- KAl(CO3)2 (space group R-3c): r2SCAN+rVV10 cell volume per atom 11.2 Å³ per atom
- In2Ni3 (space group P63/mmc, hexagonal): r²SCAN E_f -0.15 eV/atom
- Ge2O4HCl (space group P1, triclinic): HSE calculated smallest direct gap 5.83 eV
- CdSi4P4Cl2 (space group P-3m1, trigonal): r²SCAN cell volume per atom 22.6 Å³ per atom
- TaPbCsO5 (space group C2/m, monoclinic): r²SCAN net magnetic moment μ 0.00 μB per atom
- AgK2 (space group P6/mmm, hexagonal): GGA-PBE E_f 0.17 eV/atom
- TlAu3K2 (space group P63/mmc, hexagonal): r²SCAN density ρ 9.52 g/cm3, ΔE vs. competing phases 99 meV atom⁻¹, atomization energy per atom 2.57 eV/atom, electronic density of states at the Fermi level N(EF) 0.39 per eV per atom
- B2SO6 (space group P6/mcc, hexagonal): PBE0 calculated smallest direct gap 9.45 eV, density ρ 1.89 g/cm3, ΔE vs. competing phases 35 meV atom⁻¹
- Cs2PtBr2Cl4 (space group I4/mmm): GGA-PBE calculated band-gap energy 1.70 eV
- NbCu2NaS4 (space group Ama2, orthorhombic): r²SCAN net magnetic moment μ 0.00 μB per atom
- Ta3As2O10F (space group C2, monoclinic): r2SCAN+rVV10 density ρ 6.52 g/cm3, ΔE vs. competing phases 55 meV atom⁻¹, atomization energy per atom 6.33 eV/atom
- MnSrCl5 (space group Pmmm, orthorhombic): r2SCAN+U cell volume per atom 32.6 Å³ per atom
- schafarzikite-type NiSb2O4: r2SCAN+U calculated band-gap energy 2.44 eV
- ZrOTe (space group P4/nmm, tetragonal): r2SCAN+rVV10 density ρ 6.53 g/cm3, ΔE vs. competing phases 21 meV atom⁻¹, atomization energy per atom 6.19 eV/atom
- W2MoTe6 (space group Cm): HSE calculated band-gap energy 1.35 eV
- Mo2BaK2O8 (space group R-3m, rhombohedral): r2SCAN+rVV10 net magnetic moment μ 0.00 μB per atom